First-principles data

crystal  space group  system  theory  shortest O-V interatomic distance [Å]  O–vacancy distance (vacancy on the nearest ideal C site) [Å]
hexagonal vanadium aluminum carbide (V2AlC)  P63/mmc  bound O–vacancy pair, with the vacancy on the C site,, O at a site neighboring 6 V  r2SCAN  2.03  0.00